DFT results

Crystal; Space group; Theory; Remark; Mixing enthalpy with respect to R3c ZnHfO3 and R3c ZnGeO3 [meV per atom]
Zn2HfGeO6; R3; PBE0; doubtful: it includes the strain energy of another functional's geometry; -5.953